Simulation summary

the gas-phase ion-pair formation e⁻ + InMe(OAc) → InMe⁺ + OAc⁻ + e⁻ / r²SCAN-D4//ωB97X-D3(BJ) (remark: not checked against measurements) / thermochemical threshold at 0 K: 7.19 eV
O vacancy capturing one H in amorphous In-Ga-O (In:Ga = 1:5), charge 0, H coordinated by Ga at 1.51 Å and In at 2.17 Å, nearest-neighbour O of H at 2.13 Å / r²SCAN (remark: a learned potential made the glass) / Bader charge on H: -0.36 e
aqueous half-reaction [Mn(OH)3(H2O)3] + e⁻ ⇌ [Mn(OH)3(H2O)2]⁻ + H2O / PBE0-D3(BJ)/SMD//B3LYP-D4 with 12 explicit outer waters (remark: the method's mean absolute error on like measurements is 0.19 V) / standard reduction potential on the SHE scale: 0.21 V
Ga replacing In near the interface of an amorphous HfO2 layer on amorphous In2O3, z = 3.1 Å into amorphous In2O3, with z = 0 at interface 1 / HSE06 (remark: one site in one model; the glass itself may hold the carrier; this method missed its lab check) / +2/0 trap level above the valence band edge of amorphous In2O3: 1.61 eV
elementary step cyclo[CH2CH2CH2CH2CH]* → cyclo[CH2CH2CH2CHCH]* + H* on the Al/Ni-terminated NiAl(110) surface / rev-vdW-DF2 (remark: this method missed its lab check) / intrinsic activation energy of the surface step, from the adsorbed reactant: 0.59 eV
gas-phase reaction GaCl2(NSi2H6) → GaCl2 + NSi2H6, NSi2H6: disilylamido / a collision-limit estimate on ωB97M-V//PBE0-D3(BJ) (remark: not checked against measurements) / common logarithm of an upper bound on the high-pressure-limit rate constant in s⁻¹ at 200 °C: -22.1 / common logarithm of an upper bound on the high-pressure-limit rate constant in s⁻¹ at 300 °C: -14.8 / common logarithm of an upper bound on the high-pressure-limit rate constant in s⁻¹ at 400 °C: -9.7
amorphous SiO2 with 4.1 OH/nm², band of the antisymmetric C-H stretch of CH2 bonded to two C (mixed with the antisymmetric C-H stretch of CH2 bonded to C and Si; one mode per cell) at the reacting site after the step O-H* + Si(nPr)Cl3 → O-Si(nPr)Cl2* + HCl, slab model with a cell area of 1.5 nm² / rev-vdW-DF2 (remark: one small patch, and a learned potential made the glass; the product may have lower forms) / average length of the stretching bonds: 1.105 Å
bixbyite In2O3, F interstitial (F_i), charge-state-specific ground-state geometry / DD-r²SCAN (remark: the same atoms are lower as another defect; not checked against measurements) / E(0/+) - E_VBM: 0.70 eV / pressure coefficient of the energy separation from the VBM up to the (+1/0) level: -9 meV/GPa / linear pressure coefficient of E_CBM − ε(+1/0): 45 meV/GPa
MoP (P-6m2), Al diffusion via vacancies, at a Mo lattice site with a paired Mo vacancy, rich limits bounded by the pure elements or by spontaneously forming vacancies, no competing compounds included / r²SCAN (remark: this method missed its lab check; a structure wasn't relaxed in its final electronic state; a saddle isn't fully relaxed; diffusion in real samples may be far faster) / E_a for diffusion, equilibrium c_v, Mo-rich: 5.96 eV / E_a for diffusion, equilibrium c_v, P-rich: 4.54 eV
pseudomorphic Fe on graphene, 2 monolayers / r²SCAN+rVV10 / WF: 5.23 eV / minimum first-layer–substrate C distance: 2.14 Å / net atomic charge from Bader analysis, per first-layer atom: 0.19 e / abs(μ_spin) per atom (Hirshfeld, top layer): 2.78 μ_B / ε_d − E_F (top layer): -1.12 eV
amorphous HfO2 with 6.7 OH/nm², reaction Ru(tmm)(CO)3 → Ru(tmm)(CO)2* + CO (Ru(tmm)(CO)3 = tricarbonyl(trimethylenemethane)ruthenium) at a full inhibitor layer of aniline (bound by aniline + OH* → C6H6N* + H2O; 4.2 per nm²), less one molecule per cell,, in-plane cell area 1.19 nm², pressure of the gas 10 Pa / transition-state theory on ωB97M-V//r²SCAN+rVV10 (remark: not checked against measurements; from a constrained structure, not a true saddle; one patch of a glass that a learned potential made; with estimated vibrations) / activation energy for reaction out of the adsorbed state from the Arrhenius equation at 250 °C: 2.13 eV / log10 of the first-order rate constant for reaction of the adsorbed species, in s⁻¹, at 250 °C: -7.3 / log10 of the reaction probability per impingement at T = 250 °C: -19.3
non-crystalline In–Ga–Zn oxide with [In]:[Ga]:[Zn] = 1:1:2, O atom (bonded to 1 In, 1 Ga and 1 Zn; 2.91 Å from the defect) at interstitial H (charge -1; as a hydroxyl; nearest metals Zn at 2.6 Å, Zn at 2.6 Å, Ga at 2.6 Å, Ga at 2.6 Å and In at 2.9 Å) / HSE06 on r²SCAN geometries (remark: such values missed their lab check; a learned potential made the glass; metals trap two of the electrons, and in HSE06 such forms are almost never as stable as charge +1; includes a lasting rearrangement of the glass) / nuclear quadrupole coupling constant C_Q of ¹⁷O: 4.78 MHz
gas-phase reaction Al(CH3CH(CH3)O)(CH3)2 + cyclo[OSiH2OSiH2OSiH2] → Al(OSiH2OSiH2OSiH2CH3)(CH3CH(CH3)O)(CH3), second reactant: a molecular model of a siloxane ring of three Si; surface modeled: silica / ωB97X-D3(BJ) / entropy change from separated reactants to the transition state on the singlet potential energy surface at 298 K and 1 bar: -211.9 J/(mol K) / ΔE_ZPE (singlet TS minus separated reactants): 8.2 kJ mol⁻¹
InGaZnO4 (amorphous, quench rate = 3 K/ps), Zn atom (bonded to 4 O; 2.40 Å from the defect) at an O vacancy holding two H (charge +2; as one H on metal and a hydroxyl; the missing O was bonded to 3 Ga; nearest metals Ga at 1.6 Å, Ga at 2.1 Å, Ga at 2.7 Å, Ga at 2.9 Å and In at 3.4 Å) / r²SCAN (remark: such values missed their lab check; a learned potential made the glass; includes a lasting rearrangement of the glass; the sign means little, as η is near 1) / ⁶⁷Zn NQCC (C_Q): -22.3 MHz / EFG asymmetry parameter η: 0.98
gas-phase ion-pair formation e⁻ + SiEtCl → SiCl⁻ + C2H5⁺ + e⁻ / ωB97M-V//ωB97X-D3(BJ) (remark: not checked against measurements) / thermochemical threshold at 0 K: 9.90 eV
otherwise H-covered Si0.75Ge0.25(001)-2×1, reaction Si2H6(g) → SiH3* + SiH3* (dissociative adsorption) at the two atoms of one dimer (bare Si and bare Si), 2.41 nm² cell / RPBE//r²SCAN+rVV10 (remark: not checked against measurements; one random arrangement of the alloy) / E_ads of the unreacted molecule (negative = bound): 0.15 eV / E(product) − E(separated reactants): -1.89 eV
gaseous AlH3, name: aluminium trihydride / ωB97M-V//ωB97X-D3(BJ) / Al 3p component of the MO hosting the attached electron after geometry relaxation of the anion: 82 % / Al 3s component of the MO hosting the attached electron after geometry relaxation of the anion: 9 % / H 1s component of the MO hosting the attached electron after geometry relaxation of the anion: 5 % / RMS orbital radius of the additional electron in the relaxed negative ion: 2.3 Å
bare Cu(111), C atom (in C4FeO4; bonded to O and Fe, and to Cu of the surface; one of 2 alike) of reacted Fe(CO)5 (split into C4FeO4 (on Cu) and CO (on Cu)), coverage 1.14 per nm² / PBEsol ΔSCF on r²SCAN+rVV10 geometries (remark: its lab check passed, but had no case like this; other products may be lower) / C 1s XPS peak position on a Fermi-referenced binding-energy scale calibrated with one measured line: 285.91 eV
reaction (MeCp)* + O* → cyclo[C(CH2)CHCHCHCH]* + OH* on Ru(0001) / optB88-vdW//rev-vdW-DF2 (remark: not checked against measurements) / reaction energy with each species adsorbed separately: 0.17 eV
wurtzite ZnO (P6_3mc), N substituting for O adjacent to a Zn interstitial (N_O–Zn_i), charge +2, spin 1/2, about C1 symmetry, nucleus: Zn with 3 O at 1.85 to 2.20 Å, 1 N at 1.97 Å and 2 Zn at 2.48 to 2.67 Å, 1.97 Å from the atom with the most spin / DD-PBE0 on HSE06 geometries / local spin population from Voronoi analysis: 0.008 electrons
amorphous Ga-Zn oxide (Ga:Zn = 1:2), Zn atom (bonded to 4 O; 3.25 Å from the defect) at interstitial H (charge -1; as H on metal; nearest metals Zn at 1.7 Å, Zn at 1.7 Å, Zn at 2.8 Å, Ga at 2.8 Å and Zn at 3.1 Å) / r²SCAN (remark: not checked against measurements; a learned potential made the glass; usually not the lowest form at this charge; without the cell's charged background, about 0.2 eV higher per unit of positive charge; with the core hole its sign may differ) / Zn 1s XPS binding energy shift (initial-state approximation) referenced to the mean of all Zn sites in the defect-free film: -0.12 eV / initial-state Zn 1s core-level binding energy shift relative to the same atom in the defect-free structure: -0.07 eV
amorphous Ta2O5 with 4.7 OH/nm², reaction O-[C4H12NSi]* + MoO2Cl2 → O-MoOCl2(O[C4H12NSi])* at a full inhibitor layer of bis(dimethylamino)dimethylsilane (bound by SiMe2(NMe2)2 + H* → SiC4H12N* + C2H7N; 3.1 per nm²), in-plane cell area 1.27 nm², pressure of the gas 10 Pa / transition-state theory on r²SCAN+rVV10 (remark: not checked against measurements; one patch of a glass that a learned potential made; the product can fall back, so it assumes a further step that takes 1 s; the slab has a lower form; with estimated vibrations) / log10(net TOF / s⁻¹) at 250 °C, without competing reactions: -13.5 / log10(net TOF / s⁻¹) at 400 °C, without competing reactions: -12.8 / log10(net TOF / s⁻¹) at 550 °C, without competing reactions: -13.1
rock salt AlN with Er on 16.7% of the cation sites, stress-free, one quasi-random Al40Er8N48 cell / LDA (remark: the same calculation in r2SCAN+rVV10 missed its lab check) / relative energy (wurtzite phase = 0): 251.5 meV per formula unit
non-crystalline In–Ga–Zn oxide with [In]:[Ga]:[Zn] = 2:1:1, metal with a share of the trapped electrons at interstitial H (charge -1; with two electrons trapped on metals) / r²SCAN (remark: such values missed their lab check, which had only other elements; a learned potential made the glass; most sites may ionize in a larger cell; some sites aren't minima in HSE06; most sites include a lasting rearrangement of the glass; most sites are probably less stable than at charge +1) / mean abs(C_Q) of ¹¹⁵In bonded to 5 O (7 sites): 238 MHz